According to GGA-PBEsol, CsLiZnS2 in I-4m2 has a calculated VBM–CBM gap of 2.62 eV.

According to SevenNet-l3i5 (machine-learned potential), Sn2Pb2S3Se in Cm has a mean atomic volume of 26.9 Å3/atom.